PtSnS4 [C2/m] by r2SCAN+rVV10 → C44 59.2 GPa, C55 17.6 GPa, C66 13.7 GPa, C15 -2.2 GPa, C25 -3.5 GPa, C35 -22.1 GPa